First-principles data

scission of surface-bound SiH3SiH2SiH2 into surface-bound SiH3SiH2 and SiH2 on the Ni/Si termination of NiSi(111) / r2SCAN+rVV10//rev-vdW-DF2 (remark: the same calculation in rev-vdW-DF2 missed its lab check; the surface itself rearranges) / E_TS − E_IS, with the adsorbed reactant as initial state: 0.33 eV
the reaction (CH3)3CNH2* → (CH3)3CNH* + H* on Mo(111) / optB88-vdW//rev-vdW-DF2 (remark: the same calculation in rev-vdW-DF2 missed its lab check) / E_TS − E_IS, with the adsorbed reactant as initial state: 0.78 eV / apparent activation barrier, referenced to the gas-phase reactant: -0.67 eV
the reaction Ir(cyclo[CCHCHCHCH])* → Ir* + cyclo[CCHCHCHCH]* on Ir(211) / r2SCAN+rVV10//rev-vdW-DF2 (remark: the same calculation in rev-vdW-DF2 missed its lab check) / E_TS − E_IS, with the adsorbed reactant as initial state: 1.43 eV
reaction Ta(HI)N* → TaN* + HI* on N-terminated ε-TaN(10-11) / rev-vdW-DF2 (remark: this method missed its lab check; the saddle is mainly another motion than the bond's breaking; further bonds break past the saddle) / E_TS − E_IS, with the adsorbed reactant as initial state: 0.41 eV
scission of surface-bound Al(CH3)2 into surface-bound Al(CH3) and CH3 on the Al/Sc termination of Al3Sc(111) / rev-vdW-DF2 (remark: this method missed its lab check) / E_TS − E_IS, with the adsorbed reactant as initial state: 0.84 eV
the reaction SiBr3I* → SiBr3* + I* on Si-terminated C54-TiSi2(111) / RPBE//rev-vdW-DF2 (remark: the reactant is unbound in this method, so this means little) / E_TS − E_IS, with the adsorbed reactant as initial state: 0.27 eV
cyclo[CH(SiCl2)CHCHCHCH]* decomposition to adsorbed cyclopentadienyl and SiCl2* over Si-terminated tetragonal MoSi2(112) / r2SCAN+rVV10//rev-vdW-DF2 (remark: the same calculation in rev-vdW-DF2 missed its lab check; the surface itself rearranges) / E_TS − E_IS, with the adsorbed reactant as initial state: 1.35 eV
CH3OH(ads) → CH3O(ads) + H(ads) on Rh(111) at a CH2CHCH2 precoverage of 3.0 nm⁻², surface cell area 1.01 nm² / rev-vdW-DF2 (remark: this method missed its lab check on clean surfaces' barriers) / E_TS − E_IS, with the adsorbed reactant as initial state: 0.64 eV / E_a of the reverse step, with the products adsorbed apart as the reference: 0.81 eV
elementary step CH3CH(CH3)NCHCNC(CH2)CH2* + * → CH3CH(CH2)NCHCNC(CH2)CH2* + H* on Ni(111) / r2SCAN+rVV10//rev-vdW-DF2 (remark: the same calculation in rev-vdW-DF2 missed its lab check; its magnetic state may differ from rev-vdW-DF2's) / E_TS − E_IS, with the adsorbed reactant as initial state: 0.78 eV
reaction Ru(EtCp)* → Ru(cyclo[C(CHCH3)CHCHCHCH])* + H* on Ru(0001) / optB88-vdW//rev-vdW-DF2 (remark: the same calculation in rev-vdW-DF2 missed its lab check) / E_TS − E_IS, with the adsorbed reactant as initial state: 0.83 eV
H abstraction from adsorbed cyclo[C(CH2CH3)(SiH)CHCHCHCH] giving adsorbed cyclo[C(CH2CH3)(Si)CHCHCHCH] and adsorbed H on Ni-terminated δ-Ni2Si(100) (b < a < c setting) / optB88-vdW//rev-vdW-DF2 (remark: the same calculation in rev-vdW-DF2 missed its lab check) / E_TS − E_IS, with the adsorbed reactant as initial state: 0.03 eV
decomposition of surface-bound CH3CH2C to CH3CHC* and H* on Ru/Si-terminated CsCl-type RuSi (110) / RPBE//rev-vdW-DF2 / E_TS − E_IS, with the adsorbed reactant as initial state: 0.51 eV
elementary step CH3CH(CH)NC(CH3)NCH(CH)CH3* + * → CH3CH(C)NC(CH3)NCH(CH)CH3* + H* on Co(0001) / rev-vdW-DF2 (remark: this method missed its lab check) / E_TS − E_IS, with the adsorbed reactant as initial state: 0.48 eV
the reaction SiH3CH2CHCH2* → SiH2CH2CHCH2* + H* on Co/Si-terminated CoSi(100) / RPBE//rev-vdW-DF2 (remark: the barrier may be too low, as DFT didn't follow the whole path; it probably has a faster way to split) / E_TS − E_IS, with the adsorbed reactant as initial state: 0.31 eV / apparent activation barrier, referenced to the gas-phase reactant: -0.72 eV
elementary step SiHF* + * → SiF* + H* on W(110) / optB88-vdW//rev-vdW-DF2 (remark: the same calculation in rev-vdW-DF2 missed its lab check) / E_TS − E_IS, with the adsorbed reactant as initial state: 0.04 eV
CCN(ads) → C2(ads) + N(ads) on Si-terminated PtSi(011) (axes b < a < c) / optB88-vdW//rev-vdW-DF2 (remark: the same calculation in rev-vdW-DF2 missed its lab check; the surface itself rearranges) / E_TS − E_IS, with the adsorbed reactant as initial state: 3.09 eV